r2SCAN+rVV10 predicts that (Sc, V)-codoped t-HfO₂ (P42/nmc) with dopants on 3.12% and 3.12% of cation sites, respectively (zero stress, one Hf₃₀ScVO₆₄ special quasirandom structure (SQS)) (remark: the cell is held, and may deform if free) has an effective frequency of the polar lattice vibrations of 161 cm⁻¹.

HSE06 predicts that N replacing O near the interface of an amorphous Al₂O₃ layer on amorphous In₃GaZn₂O₈ (within a-Al₂O₃, 5.3 Å beyond interface 1, first shell of 4 Al) (remark: one site in one model) has a M_tot (spin) for charge state -1 of 0.00 μB, a d_min of the N atom (bond to Al, q = -1) of 1.801 Å and a net atomic charge on the N atom from IAO population analysis, charge state -1 of -1.16 e.